Simulation summary

1. ScAlN₂ [#115], +1.5% (100) biaxial strain: WC CBM effective mass 0.62 mₑ
2. CdSnSeTe [#156]: DFT-PBEsol formation energy -0.31 eV/atom